Mg2Zn3Se4Te [Imm2] by r2SCAN → formation energy -1.0 eV per atom
rhombohedral strontium carbonate [R3m, no. 160], ε_biax = -0.75% in the (11-20) plane by HSE06+BSE → binding energy of the lowest direct exciton 2.170 eV, refractive index at 589 nm with excitons 1.765 [measured: unstrained SrCO3 (Pnma): refractive index = 1.61 (at 589 nm)]
Cu3Au-type Ni3Mn, +2% [001] uniaxial strain, lateral dimensions fixed by r2SCAN → mean distance to the nearest neighbour 2.509 Å, shortest distance from Ni to its first shell of neighbours 2.509 Å, longest distance from Ni to its first shell of neighbours 2.534 Å
rhombohedral GaCdSbSe [R3m, no. 160] by PET-OMAD-S (machine-learned potential) → shear modulus (Hill average) 20.99 GPa, Young's modulus (Hill average) 55.03 GPa, elastic constant C11 81.87 GPa, elastic constant C12 33.99 GPa, elastic constant C13 28.50 GPa, elastic constant C33 90.19 GPa
rhombohedral KHI2 [R-3m, no. 166] by LDA → computed smallest direct gap 3.662 eV
trigonal SnCa2Se3 [P-3m1, no. 164] by PBEsol → computed smallest direct gap 1.188 eV
orthorhombic AlCoRu [Cmcm, no. 63], ε_biax = -1.6% in the (001) plane by PBEsol (remark: without LO-TO splitting) → highest zone-center phonon frequency 414 cm⁻¹
trigonal Zn2HgBe3Te6 [P3m1, no. 156] by r2SCAN → formation energy -0.4 eV per atom